BaPd2In2 in P4/nmm by r2SCAN+rVV10 → magnetic moment 0.00 μ_B/atom